Calculated properties

Task: estimate the r²SCAN on r²SCAN+rVV10 geometries result for a surface W atom (bonded to 10 W, and to C of the adsorbate; level with the adsorbate-free surface's top heavy atom; one of 2 alike) beside the adsorbed product of the step Me* → CH2* + H* (earlier: Me is adsorbed alone) on adsorbate-free W(110) (adsorbed at an areal density of 0.88/nm²) (remark: the product may have lower forms).
Answer: ground-state QTAIM charge of W 0.23 e and q_Bader(W) with the core hole (hole charge included) -0.37 e